DFT results

Formula; Space group; System; Theory; Lowest Γ-point phonon frequency excluding acoustic modes (imaginary reported as negative) [cm-1]
In2Ga4PAs5; Pm; -; PET-MAD-S 1.6 (machine-learned potential); 46.64
alpha-LiAlO2; R-3m; uniaxially strained by +0.5% along [0001]; PBEsol; 250.7